First-principles data

When triclinic MnTiV2O6 (space group P1, no. 1) is calculated with r²SCAN, the mean spins with what they induce (Mn) is 4.84 μB.
When monoclinic Tl3Cu2O4 (space group C2/c, no. 15) is calculated with r²SCAN, the mean spins with what they induce (Cu) is 0.93 μB.
When orthorhombic VCr3 (space group Cmcm, no. 63) is calculated with r²SCAN (remark: may be wrong, to judge by measurements), the mean spins with what they induce (V) is 1.6 μB.
We ran r²SCAN on triclinic BaRuO4F (space group P-1, no. 2) and found that its mean spins with what they induce (Ru) is 1 μB.
When monoclinic LiGa4VO8 (space group C2/m, no. 12) is calculated with r²SCAN+U, the mean spins with what they induce (V) is 2 μB.
When CoMoF6 (space group R-3) is calculated with r²SCAN+U, the mean spins with what they induce (Co) is 3 μB and the mean spins with what they induce (Mo) is 2 μB.
We ran r²SCAN on orthorhombic La2Fe2Al (space group Cmmm, no. 65) and found that its mean spins with what they induce (Fe) is 1.95 μB.
We ran r²SCAN on trigonal BaTiIrO6 (space group P312, no. 149) and found that its mean spins with what they induce (Ir) is 2.88 μB.
When monoclinic RbMgMnCl5 (space group C2/c, no. 15) is calculated with r²SCAN+U+rVV10, the mean spins with what they induce (Mn) is 5 μB.
When triclinic RbBa2CrCl8 (space group P-1, no. 2) is calculated with r²SCAN+U+rVV10, the mean spins with what they induce (Cr) is 3 μB.
When monoclinic NaVSi2O6 (space group C2/c, no. 15) is calculated with r²SCAN+U, the mean spins with what they induce (V) is 2 μB.
When NaMnBi (space group P4/nmm) is calculated with r²SCAN, the mean spins with what they induce (Mn) is 4.63 μB.